First-principles data

## tetragonal Zr₄FeRh (P4/mcc)
r2SCAN meta-GGA results
remark: metallic, and in good metals electrons carry most of the heat
ratio of bulk modulus to shear modulus: 4.28
compressional wave velocity: 4.56 km/s
transverse sound velocity: 1.92 km/s
average elastic wave velocity vm: 2.18 km/s
Debye temp.: 241 K
lower limit of lattice thermal conductivity: 0.65 W/(m K)

## PtCrTe4 (P2/m)
HSE06 hybrid DFT results
calculated band gap: 0.00 eV

## orthorhombic SrZrSe₃ (Pnma)
r2SCAN+rVV10 shifted to the HSE06 gap results
calculated excess of the optical onset over the energy gap: 0.79 eV
E_onset (direct absorption, α = 10/μm): 2.33 eV
coefficient of direct absorption for 589 nm light: 6.8 per μm
theoretical maximum power conversion efficiency of a 0.5 μm thick solar cell from direct absorption: 14.2 %

## hexagonal HfRuP
r2SCAN meta-GGA results
imaginary part of the interband dielectric function at 3 eV: 18
imaginary part of the interband dielectric function at 5 eV: 10

## orthorhombic Ba₂AuBi₃ (Pmm2)
r2SCAN+rVV10 results
N(EF) with SOC: 0.42 per eV per atom

## monoclinic SrBSe₃ (P2₁/c)
r2SCAN+rVV10 results
ΔHf: -0.98 eV/atom

## hexagonal CaAl₂ (P6₃/mmc)
r2SCAN meta-GGA results
real part ε1 of the complex permittivity for 633 nm light: -7.2
ε2 at 633 nm: 33

## trigonal TlCaYCl₆ (P3̄1c)
r2SCAN shifted to the HSE06 gap with spin–orbit coupling results
n(E ⊥ c) at 589 nm: 1.79
c-axis refractive index at 589 nm: 1.78

## rhombohedral Ca₂Rh₃Si (R3̄m)
r2SCAN meta-GGA results
ωp: 4.33 eV
rms electron group velocity at EF: 5.42 ×10⁵ m/s
product of electrical resistivity ρ and carrier mean free path λ: 15.0 ×10⁻¹⁶ Ω m²
minimum unscreened plasma frequency: 3.82 eV
max. plasma freq.: 5.22 eV
resistivity scaling figure of merit ρλ for the best axis: 10.9 ×10⁻¹⁶ Ω m²

## TlAgMn2Br8 (P-3)
r2SCAN+U+rVV10 results
Ag atomic magnetic moment μ(Ag): -0.37 μ_B
Mn atomic magnetic moment μ(Mn): 4.26 μ_B

## Fr2YbAgCl6 (Fm-3m)
r2SCAN+rVV10 results
number of 4d electrons per silver atom in filled states: 9.8
DOS-weighted average of E − E_VBM over occupied Ag 4d states: -1.76 eV
number of 5d electrons per ytterbium atom in filled states: 1.9
number of 4f electrons per ytterbium atom in filled states: 13.2
DOS-weighted average of E − E_VBM over occupied Yb 4f states: -1.66 eV
number of 3p electrons per chlorine atom in filled states: 5.6

## Y3Rh2Ge4 (C2/m)
r2SCAN meta-GGA results
volume-normalized absorption cross section of a small nanosphere in water (400–700 nm): 15 μm²/μm³
volume-normalized absorption cross section of a small nanosphere in water (700–1350 nm): 6.2 μm²/μm³